Simulation summary

When the boron-sulfur pair (BSi–SSi) in c-silicon (charge 0, spin 1/2, about C3v symmetry, nucleus: Si with 4 Si at 2.35 to 2.36 Å, 5.58 Å from the atom with the most spin, mean of 3 alike) is calculated with r2SCAN on HSE06 geometries (remark: probably depends on the cell's size; the isotropic part lacks core polarization), the isotropic ²⁹Si hyperfine coupling a is -25.3 MHz and the axial ²⁹Si hyperfine coupling b (A∥ = a + 2b) is -0.99 MHz.
We ran PBEsol on HSE06 geometries on the oxygen-vacancy pair (OC–VC) in 4H-silicon carbide (space group P6$_3$mc, hexagonal) (4H polytype, charge -1, spin 1/2, on the hexagonal site of C and the quasi-cubic site of C, about Cs symmetry, nucleus: Si with 3 C at 1.90 to 1.97 Å and 1 Si at 2.42 Å, 2.42 Å from the atom with the most spin, mean of 2 alike) (remark: the isotropic part lacks core polarization) and found that its isotropic ²⁹Si hyperfine coupling a is -75.5 MHz and its axial ²⁹Si hyperfine coupling b (A∥ = a + 2b) is -8.03 MHz.